First-principles data

SrNiF6 (R-3m)
functional: r2SCAN meta-GGA
lowest optical-branch frequency at the BZ center (negative for an imaginary mode): -47.85 cm⁻¹
average high-frequency dielectric constant: 2.994
direction-averaged n(0): 1.730
optical birefringence (extraordinary minus ordinary): 0.102